Simulation summary

According to r2SCAN, Nd(SO4)(OH) [P2_1/c, no. 14] has a density-of-states mass of conduction electrons of 2.5 m₀, a N_C (300 K) of 1e+20 cm⁻³, a splitting between the lowest and second-lowest conduction bands of 0.00 eV, a hole effective mass m_h* of 3.4 m₀, a hole DOS mass m_dh of 6.3 m₀ and an effective density of states for holes at room temperature of 4e+20 cm⁻³.

According to r²SCAN+rVV10, GeN4H10F6 [P2_1/c, no. 14] has a density-of-states mass of conduction electrons of 1.2 m₀, a N_C (300 K) of 3.5e+19 cm⁻³, a splitting between the lowest and second-lowest conduction bands of 0.35 eV, a hole effective mass m_h* of 7.1 m₀, a hole DOS mass m_dh of 9.0 m₀ and an effective density of states for holes at room temperature of 6.7e+20 cm⁻³.

At the r²SCAN+rVV10 level, NaSrGaP2 [C2/m, no. 12] shows a density-of-states mass of conduction electrons of 0.19 m₀, a N_C (300 K) of 2e+18 cm⁻³, a splitting between the lowest and second-lowest conduction bands of 0.42 eV, a hole effective mass m_h* of 0.52 m₀, a hole DOS mass m_dh of 1.7 m₀ and an effective density of states for holes at room temperature of 5.6e+19 cm⁻³.

According to r2SCAN, HfP2O7 [P-1, no. 2] has a density-of-states mass of conduction electrons of 1.7 m₀, a N_C (300 K) of 5.7e+19 cm⁻³, a splitting between the lowest and second-lowest conduction bands of 0.08 eV, a hole effective mass m_h* of 8.2 m₀, a hole DOS mass m_dh of 13 m₀ and an effective density of states for holes at room temperature of 1.1e+21 cm⁻³.

At the r2SCAN level, Y4Ga2O9 [Pbcn, no. 60] shows a density-of-states mass of conduction electrons of 0.41 m₀, a N_C (300 K) of 6.5e+18 cm⁻³, a splitting between the lowest and second-lowest conduction bands of 1.01 eV, a hole effective mass m_h* of 2.9 m₀, a hole DOS mass m_dh of 6.8 m₀ and an effective density of states for holes at room temperature of 4.4e+20 cm⁻³.

At the r²SCAN+rVV10 level, Na3YNp2Se6 [C2/m] shows a density-of-states mass of conduction electrons of 0.74 m₀, a N_C (300 K) of 1.6e+19 cm⁻³, an energy difference from the first conduction band to the next with the same spin of 0.29 eV, an exchange splitting between the conduction band minima of the two spin channels of 0.38 eV, a hole effective mass m_h* of 1.3 m₀ and a hole DOS mass m_dh of 0.92 m₀.

At the r2SCAN level, B-type Tb2O3 shows a density-of-states mass of conduction electrons of 1.1 m₀, a N_C (300 K) of 3e+19 cm⁻³, a splitting between the lowest and second-lowest conduction bands of 0.71 eV, a hole effective mass m_h* of 3.6 m₀, a hole DOS mass m_dh of 4.8 m₀ and an effective density of states for holes at room temperature of 2.7e+20 cm⁻³.

According to r²SCAN+U, Cs2NaTiF6 [C2/m, no. 12] has a density-of-states mass of conduction electrons of 17 m₀, a N_C (300 K) of 1.7e+21 cm⁻³, an energy difference from the first conduction band to the next with the same spin of 0.00 eV, an exchange splitting between the conduction band minima of the two spin channels of 0.65 eV, a hole DOS mass m_dh of 13 m₀ and an effective density of states for holes at room temperature of 1.2e+21 cm⁻³.